low-density amorphous InGaZnO4 (4.75 g/cm³), O atom (bonded to 1 In, 1 Ga and 1 Zn; 3.49 Å from the defect) at an O vacancy (charge +2; the missing O was bonded to 1 In, 1 Ga and 1 Zn; nearest metals Zn at 1.9 Å, In at 2.2 Å, Ga at 2.5 Å, Ga at 3.2 Å and Ga at 3.3 Å) | HSE06 on r²SCAN geometries (remark: such values missed their lab check; a learned potential made the glass) | ¹⁷O quadrupolar coupling constant C_Q: 4.75 MHz